Simulation summary

FeAuCl5 (space group P-1) by r2SCAN+U+rVV10 -> iron 3d occupation number per atom 5.9, EF-referenced center of mass of the occupied Fe 3d partial DOS -6.68 eV, gold 5d occupation number per atom 9.3, EF-referenced center of mass of the occupied Au 5d partial DOS -3.78 eV, chlorine 3p occupation number per atom 5.4, EF-referenced center of mass of the occupied Cl 3p partial DOS -3.12 eV
YPd₇Zn₅ (space group Imm2) by r²SCAN -> yttrium 4d occupation number per atom 2.0, EF-referenced center of mass of the occupied Y 4d partial DOS -2.99 eV, palladium 4d occupation number per atom 9.5, EF-referenced center of mass of the occupied Pd 4d partial DOS -2.93 eV, zinc 3d occupation number per atom 10, EF-referenced center of mass of the occupied Zn 3d partial DOS -7.48 eV
Rh₂SnP (space group Pmmn) by r²SCAN -> rhodium 4d occupation number per atom 8.2, EF-referenced center of mass of the occupied Rh 4d partial DOS -3.43 eV, tin 5s occupation number per atom 1.4, EF-referenced center of mass of the occupied Sn 5s partial DOS -7.98 eV, tin 5p occupation number per atom 2.5, EF-referenced center of mass of the occupied Sn 5p partial DOS -3.71 eV
2H-MoTe₂ by r2SCAN+rVV10 -> molybdenum 4d occupation number per atom 5.4, VBM-referenced center of mass of the occupied Mo 4d partial DOS -2.31 eV, tellurium 5s occupation number per atom 1.8, VBM-referenced center of mass of the occupied Te 5s partial DOS -11.34 eV, tellurium 5p occupation number per atom 4.1, VBM-referenced center of mass of the occupied Te 5p partial DOS -3.09 eV
Cu2CdGeTe2S2 (space group Fmm2) by r²SCAN -> germanium 4p occupation number per atom 2.3, tellurium 5s occupation number per atom 1.8, VBM-referenced center of mass of the occupied Te 5s partial DOS -11.69 eV, tellurium 5p occupation number per atom 4.6, VBM-referenced center of mass of the occupied Te 5p partial DOS -3.16 eV, sulfur 3p occupation number per atom 4.8
La₅Ru₂Sn (space group I4/mcm) by r²SCAN -> tin 5s occupation number per atom 1.4, EF-referenced center of mass of the occupied Sn 5s partial DOS -7.13 eV, tin 5p occupation number per atom 3.0, EF-referenced center of mass of the occupied Sn 5p partial DOS -1.71 eV
C₃₂H₁₆CuF₁₂N₈Sb₂ (space group P1̄) by r2SCAN+rVV10 -> carbon 2p occupation number per atom 2.6, EF-referenced center of mass of the occupied C 2p partial DOS -5.42 eV, nitrogen 2p occupation number per atom 3.6, EF-referenced center of mass of the occupied N 2p partial DOS -4.71 eV, hydrogen 1s occupation number per atom 0.7, EF-referenced center of mass of the occupied H 1s partial DOS -6.00 eV
LaCr₄C₄ (space group I4/m) by r²SCAN -> lanthanum 5d occupation number per atom 2.1, lanthanum 4f occupation number per atom 0.3, EF-referenced center of mass of the occupied La 4f partial DOS -2.46 eV, chromium 3d occupation number per atom 5.0, EF-referenced center of mass of the occupied Cr 3d partial DOS -2.62 eV, carbon 2p occupation number per atom 3.2
LiSrSeCl (space group R3̄m) by r2SCAN+rVV10 -> selenium 4p occupation number per atom 5.4, VBM-referenced center of mass of the occupied Se 4p partial DOS -0.92 eV, chlorine 3p occupation number per atom 5.8, VBM-referenced center of mass of the occupied Cl 3p partial DOS -2.86 eV
La₂AlGe (space group P2₁/m) by r²SCAN -> lanthanum 5d occupation number per atom 2.1, EF-referenced center of mass of the occupied La 5d partial DOS -1.52 eV, lanthanum 4f occupation number per atom 0.1, EF-referenced center of mass of the occupied La 4f partial DOS -1.24 eV, aluminum 3p occupation number per atom 2.1, EF-referenced center of mass of the occupied Al 3p partial DOS -1.75 eV
Ti₄Nb₂In₃C₃ (space group C2/c) by r²SCAN -> indium 5p occupation number per atom 2.3, EF-referenced center of mass of the occupied In 5p partial DOS -3.06 eV, carbon 2p occupation number per atom 3.3, EF-referenced center of mass of the occupied C 2p partial DOS -4.06 eV
Sr₃Ga₂Sn₃ (space group Cmcm) by r²SCAN -> tin 5p occupation number per atom 3.3, EF-referenced center of mass of the occupied Sn 5p partial DOS -2.33 eV
Tl₂S (space group P31m) by r2SCAN+rVV10 -> thallium 6s occupation number per atom 1.7, VBM-referenced center of mass of the occupied Tl 6s partial DOS -4.70 eV, thallium 6p occupation number per atom 1.1, sulfur 3p occupation number per atom 4.6, VBM-referenced center of mass of the occupied S 3p partial DOS -2.21 eV
Y₂Ta₄Zn₃N₃ (space group C2/c) by r²SCAN -> nitrogen 2p occupation number per atom 4.0, EF-referenced center of mass of the occupied N 2p partial DOS -6.19 eV
Ta₄BTe₈ (space group Pbam) by r2SCAN+rVV10 -> tantalum 5d occupation number per atom 4.0, EF-referenced center of mass of the occupied Ta 5d partial DOS -2.93 eV, boron 2p occupation number per atom 2.7, EF-referenced center of mass of the occupied B 2p partial DOS -3.55 eV, tellurium 5s occupation number per atom 1.8, EF-referenced center of mass of the occupied Te 5s partial DOS -11.47 eV
MnFeCoSi (space group F-43m) by r²SCAN -> silicon 3p occupation number per atom 3.2, EF-referenced center of mass of the occupied Si 3p partial DOS -4.67 eV
MnCoNi2 (space group P4/mmm) by r²SCAN -> manganese 3d occupation number per atom 5.7, EF-referenced center of mass of the occupied Mn 3d partial DOS -2.53 eV, cobalt 3d occupation number per atom 7.7, EF-referenced center of mass of the occupied Co 3d partial DOS -2.84 eV, nickel 3d occupation number per atom 8.8, EF-referenced center of mass of the occupied Ni 3d partial DOS -2.23 eV
DySnGe (space group Cmcm) by r²SCAN -> germanium 4s occupation number per atom 1.4, EF-referenced center of mass of the occupied Ge 4s partial DOS -8.32 eV, germanium 4p occupation number per atom 2.8, EF-referenced center of mass of the occupied Ge 4p partial DOS -2.61 eV
Sc₁₂MgAl₃ (space group P4/mmm) by r²SCAN -> scandium 3d occupation number per atom 1.9, EF-referenced center of mass of the occupied Sc 3d partial DOS -1.01 eV, aluminum 3p occupation number per atom 2.8, EF-referenced center of mass of the occupied Al 3p partial DOS -1.81 eV
LaCu₅Si₃ (space group Cmcm) by r²SCAN -> lanthanum 5d occupation number per atom 2.3, EF-referenced center of mass of the occupied La 5d partial DOS -2.58 eV, lanthanum 4f occupation number per atom 0.2, EF-referenced center of mass of the occupied La 4f partial DOS -1.69 eV, copper 3d occupation number per atom 9.7, EF-referenced center of mass of the occupied Cu 3d partial DOS -3.75 eV
C₁₀H₂₄AlNO (space group P1̄) by r2SCAN+rVV10 -> carbon 2p occupation number per atom 3.2, VBM-referenced center of mass of the occupied C 2p partial DOS -4.70 eV, oxygen 2p occupation number per atom 4.7, VBM-referenced center of mass of the occupied O 2p partial DOS -5.23 eV
C₆H₁₀CoN₂O₈ (space group C2/c) by r2SCAN+U+rVV10 -> nitrogen 2p occupation number per atom 3.3, VBM-referenced center of mass of the occupied N 2p partial DOS -4.74 eV, hydrogen 1s occupation number per atom 0.4, VBM-referenced center of mass of the occupied H 1s partial DOS -7.09 eV, cobalt 3d occupation number per atom 7.2, VBM-referenced center of mass of the occupied Co 3d partial DOS -2.24 eV
MoRu (space group Cmmm) by r²SCAN -> molybdenum 4d occupation number per atom 5.1, EF-referenced center of mass of the occupied Mo 4d partial DOS -2.87 eV, ruthenium 4d occupation number per atom 7.2, EF-referenced center of mass of the occupied Ru 4d partial DOS -2.83 eV
NaBrO₃ (space group P2₁3) by r²SCAN -> bromine 4p occupation number per atom 2.4, VBM-referenced center of mass of the occupied Br 4p partial DOS -5.77 eV, oxygen 2p occupation number per atom 4.8, VBM-referenced center of mass of the occupied O 2p partial DOS -1.99 eV
Li₃TaO₄ (space group C2/m) by r²SCAN -> tantalum 5d occupation number per atom 2.4, VBM-referenced center of mass of the occupied Ta 5d partial DOS -3.85 eV, oxygen 2p occupation number per atom 5.1, VBM-referenced center of mass of the occupied O 2p partial DOS -2.14 eV
monoclinic RbH₂PO₄ (space group P2₁/c) by r²SCAN -> oxygen 2p occupation number per atom 5.1, VBM-referenced center of mass of the occupied O 2p partial DOS -2.58 eV
Sr₂AgNpO₆ (space group C2/m) by r²SCAN -> oxygen 2p occupation number per atom 4.8, VBM-referenced center of mass of the occupied O 2p partial DOS -3.06 eV
ScZrNiIr (space group F4̄3m) by r²SCAN -> iridium 5d occupation number per atom 8.0, EF-referenced center of mass of the occupied Ir 5d partial DOS -3.50 eV
CaBeTeO5 (space group C2/c) by r²SCAN -> tellurium 5s occupation number per atom 0.7, VBM-referenced center of mass of the occupied Te 5s partial DOS -9.65 eV, tellurium 5p occupation number per atom 1.3, VBM-referenced center of mass of the occupied Te 5p partial DOS -5.56 eV, oxygen 2p occupation number per atom 5.1, VBM-referenced center of mass of the occupied O 2p partial DOS -2.29 eV
LiCoInF₆ (space group P4₂nm) by r2SCAN+U -> cobalt 3d occupation number per atom 7.1, VBM-referenced center of mass of the occupied Co 3d partial DOS -2.01 eV, indium 5s occupation number per atom 0.4, VBM-referenced center of mass of the occupied In 5s partial DOS -6.34 eV, indium 5p occupation number per atom 0.5, VBM-referenced center of mass of the occupied In 5p partial DOS -4.77 eV
Tl₃BiBr₆ (space group P2₁/c) by r2SCAN+rVV10 -> bromine 4p occupation number per atom 5.4, VBM-referenced center of mass of the occupied Br 4p partial DOS -2.02 eV
RaAu2(SO4)4 (space group C2/m) by r²SCAN -> gold 5d occupation number per atom 8.9, VBM-referenced center of mass of the occupied Au 5d partial DOS -3.41 eV, sulfur 3p occupation number per atom 1.2, VBM-referenced center of mass of the occupied S 3p partial DOS -6.16 eV, oxygen 2p occupation number per atom 4.8, VBM-referenced center of mass of the occupied O 2p partial DOS -3.08 eV